Calculated properties

Within DFT-PBEsol, a Ta dopant on a Nb site (site 1 of 3) in Hf$_{2}$Nb$_{3}$WN$_{6}$ (P3m1) (16.7% Ta doping) is found to have a N(E) within ~0.4 eV of E$_{F}$ of 0.314 states/eV per atom.
HfZrS2Te2 (Pm) was studied in PBE+D3(BJ), where its N(E) within ~0.4 eV of E$_{F}$ equals 0.210 states/eV per atom.
Within DFT-PBEsol, Co$_{3}$GeSnS$_{2}$ (R$\bar{3}$m) is found to have a N(E) within ~0.4 eV of E$_{F}$ of 0.572 states/eV per atom, a DOS spin polarization near E$_{F}$ of 7.07 % and a largest local magnetic moment (spin contribution) of 0.168 μ_B.
Within DFT-r2SCAN, Ge$_{7}$C (P3m1) is found to have a N(E) within ~0.4 eV of E$_{F}$ of 0.105 states/eV per atom.
A W dopant on a Mo site in Mo$_{2}$GaC MAX phase (6.25% W doping) was studied in DFT-r2SCAN, where its N(E) within ~0.4 eV of E$_{F}$ equals 0.550 states/eV per atom.
A neutral Si vacancy (next to 1 Si and 3 Sn) in SnSi3 (R-3m) (32-atom cell) was studied in LAK, where its N(E) within ~0.4 eV of E$_{F}$ equals 0.155 states/eV per atom.
Within PBE+D3(BJ), a N dopant on a Se site (site 2 of 2) in Pd$_{2}$Te$_{2}$SeS (P3m1) (1/6 substitution) is found to have a N(E) within ~0.4 eV of E$_{F}$ of 0.468 states/eV per atom.
Within PBE+D3(BJ), WMo$_{3}$S$_{8}$ (Pm) is found to have a N(E) within ~0.4 eV of E$_{F}$ of 0.315 states/eV per atom.
A neutral Nb-site vacancy in BaSrNb$_{2}$O$_{6}$ (P4/mmm) (cell size N$_{atoms}$ = 30) was studied in DFT-r2SCAN, where its N(E) within ~0.4 eV of E$_{F}$ equals 0.103 states/eV per atom.
The (11-20) surface of nickeline (NiAs) (P63/mmc) (3.6 Å film) was studied in DFT-PBE, where its N(E) within ~0.4 eV of E$_{F}$ equals 0.546 states/eV per atom.
TiNbH$_{4}$ (R$\bar{3}$m) was studied in revPBE, where its N(E) within ~0.4 eV of E$_{F}$ equals 0.390 states/eV per atom.
MoRu (Pm$\bar{3}$m) was studied in RPBE, where its N(E) within ~0.4 eV of E$_{F}$ equals 1.773 states/eV per atom, its DOS spin polarization near E$_{F}$ equals 13.63 %, its largest local magnetic moment (spin contribution) equals 0.409 μ_B and its ΔE$_{mix}$ vs. Im$\bar{3}$m Mo and Im$\bar{3}$m Ru equals 29.18 meV per atom.